First-principles data

Mo2Be17 in P63/mmc was studied in r²SCAN, where its magnetic moment per atom equals 0.00 μB per atom. Within r²SCAN, hexagonal silver trifluoride in P6_122 is found to have a magnetic moment per atom of 0.00 μB per atom. Within r2SCAN+rVV10, triclinic LaRuF7 in P-1 (remark: the magnetic order is undecided) is found to have a magnetic moment per atom of 0.00 μB per atom. hexagonal Ca4C3 in P6/mmm was studied in r²SCAN, where its magnetic moment per atom equals 0.17 μB per atom. Within r²SCAN, trigonal ZnHfN in P3 is found to have a magnetic moment per atom of 0.00 μB per atom. Within r2SCAN+rVV10, tetragonal Ag5PO4 in I-4 is found to have a magnetic moment per atom of 0.00 μB per atom. Within r2SCAN+rVV10, monoclinic GeRuTeO7 in C2 is found to have a magnetic moment per atom of 0.00 μB per atom. Within r²SCAN, trigonal Hf2O3(CO3) in P321 is found to have a magnetic moment per atom of 0.00 μB per atom. trigonal Sc2GaO4 in P-3 was studied in r²SCAN, where its magnetic moment per atom equals 0.00 μB per atom. orthorhombic FeSc3O6 in Pna2_1 was studied in HSE06, where its magnetic moment per atom equals 0.00 μB per atom. Within r2SCAN+U+rVV10, monoclinic Ni2ZrRuCl12 in P2/c (remark: the magnetic order is undecided) is found to have a magnetic moment per atom of 0.12 μB per atom. Within r2SCAN+rVV10, monoclinic Mg5Be7As8 in Pm is found to have a magnetic moment per atom of 0.00 μB per atom. Within r²SCAN, MoIrAl3 in I4mm (remark: the magnetic order is undecided) is found to have a magnetic moment per atom of 0.29 μB per atom. Within r²SCAN, hexagonal GdHfB4 in P6/mmm is found to have a magnetic moment per atom of 0.00 μB per atom. cubic Ba3Zn3N4 in I-43m was studied in r²SCAN, where its magnetic moment per atom equals 0.00 μB per atom. trigonal In2MoO6 in P321 was studied in r²SCAN, where its magnetic moment per atom equals 0.00 μB per atom. Within r²SCAN, monoclinic SrRu2Te5 in C2/c is found to have a magnetic moment per atom of 0.00 μB per atom. Within r²SCAN, orthorhombic Ca2CoFe2N3 in Immm is found to have a magnetic moment per atom of 0.00 μB per atom. tetragonal AgCuCdSiSe4 in I-4 was studied in r²SCAN, where its magnetic moment per atom equals 0.00 μB per atom. Within r²SCAN, orthorhombic ScSnNbO6 in Pbca is found to have a magnetic moment per atom of 0.00 μB per atom. tetragonal La2PtGe2 in P4/mbm was studied in r²SCAN, where its magnetic moment per atom equals 0.00 μB per atom. Within r2SCAN+rVV10, cubic VCoSb in F-43m is found to have a magnetic moment per atom of 0.33 μB per atom. Experimentally, VCoSb (F-43m) has a saturation moment per atom of 0.06 μB (C1b, annealed at 850 C, weak itinerant ferromagnet, static magnetization). Within r²SCAN, TiRu3B2 in Pm is found to have a magnetic moment per atom of 0.06 μB per atom. Within r²SCAN, hexagonal V3BN4 in P6_3mc is found to have a magnetic moment per atom of 0.00 μB per atom. Y2ZnTi2S7 in C2/m was studied in r²SCAN, where its magnetic moment per atom equals 0.00 μB per atom. Within r²SCAN, cubic Sr2Ta4H13 in F-43m is found to have a magnetic moment per atom of 0.00 μB per atom. Within r2SCAN+rVV10, CsPb2BSe4 in R3 is found to have a magnetic moment per atom of 0.00 μB per atom. monoclinic CoSc2VN4 in P2_1/c was studied in r2SCAN+rVV10, where its magnetic moment per atom equals 0.00 μB per atom. triclinic BaZnW2Te6 in P1 was studied in r²SCAN, where its magnetic moment per atom equals 0.00 μB per atom. tetragonal LaCu5Si in I4/mcm was studied in r²SCAN, where its magnetic moment per atom equals 0.00 μB per atom. Within r²SCAN, tetragonal VCu2Zn in P4/nmm is found to have a magnetic moment per atom of 0.00 μB per atom. Rh3PtIn2Sb2 in Pm was studied in r2SCAN+rVV10, where its magnetic moment per atom equals 0.00 μB per atom.